Compound, System, Functional, Remark, "log10 of the probability of reaction per impinging gas molecule at 300 °C, provided the layer does not block it"
*HCOOH → *HCOO + *H on Mo(110) predosed with bromine to 5.3 atoms nm⁻², 1.12 nm² cell, harmonic transition-state theory on r2SCAN+rVV10//rev-vdW-DF2, "the same calculation in rev-vdW-DF2 missed its lab check on clean surfaces' barriers; the layer rearranges into a higher form than its reference, and a lower one may exist; any barrier to entering the layer is left out", 0.0
reaction Ru(acac)3* → Ru(CH3C(O)CHC(CH2)O)(acac)2* + H* on Ru(0001) precovered with 0.6 acac per nm², "1.59 nm² cell, acac: acetylacetonate", harmonic transition-state theory on RPBE//rev-vdW-DF2, "any barrier to entering the layer is left out; may be too fast, as any rise to the separated fragments isn't counted", -22.2
RhCl(CO)2* → RhCl(CO)* + CO* on Rh(111) precovered with 6.0 Cl atoms/nm², 1.01 nm² cell, harmonic transition-state theory on RPBE//rev-vdW-DF2, "any barrier to entering the layer is left out; may be too fast, as any rise to the separated fragments isn't counted", -6.2